crystal & symmetry & system & method & remark & a_iso(⁹¹Zr) [MHz] \\
\hline
baddeleyite (zirconia) & - & carbon dopant on an oxygen site (C_O), charge +3, spin 1/2, on the O site with 3 Zr at a mean 2.09 Å, about C1 symmetry, nucleus: Zr with 6 O at 2.06 to 2.21 Å and 1 C at 2.33 Å, 2.33 Å from the atom with the most spin & HSE06 & the isotropic part is numerically unsure by about 3 MHz; the isotropic part lacks core polarization & -1.31 \\
HfZrO4 & Pc & Al on Zr's site, polar orthorhombic phase, Hf and Zr in alternate (001) planes, charge 0, spin 1/2, about C1 symmetry, nucleus: Zr with 7 O at 2.03 to 2.31 Å, 4.79 Å from the atom with the most spin & r²SCAN on HSE06 geometries & a lower, rearranged state exists; the isotropic part is numerically unsure by about 3 MHz; the isotropic part lacks core polarization; in a test radical the isotropic part was over 25% off the all-electron value & -2.55 \\